First-principles data

According to PET-OMat-S (machine-learned potential), Sc₄Rh₂CoPd (R3̄m) (remark: without LO-TO splitting) has a top optical phonon of 259 cm-1.
According to RS-DDH, a neutral missing Nb atom in BaSnNb₂O₈ (P1̄) (36-atom cell) has a calculated widest gap near the Fermi level of 3.712 eV, a calculated gap between filled and empty levels of 3.712 eV, a net spin moment of the cell of 1 μB and a largest spin moment on one atom of 0.326 μB.